Computed values

crystal & symmetry & case & method & remark & result \\
\hline
CuPb$_{2}$TeO$_{6}$ & #87 & - & PBEsol & doubtful: the gap is so narrow that the bands may be inverted & harmonic mean of the directional hole effective masses 1.123 m₀ \\
TeSe & #154 & (0001) plane strained biaxially by -1.6% & PBE+D3(BJ) & - & lattice strain Δd/d$_{0}$ of the (0001) planes 1.168 % \\
rubidium yttrium chromium oxide RbYCr$_{2}$O$_{6}$ & #123 & -2.4% [100] uniaxial strain & HSEsol & - & magnetic moment 0.40 μB/atom \\
ruthenium palladium nickel silicide Ru$_{4}$PdNi$_{3}$Si$_{4}$ & #6 & - & LAK & - & electronic density of states near the Fermi level (within about 0.4 eV) 0.646 states/eV per atom \\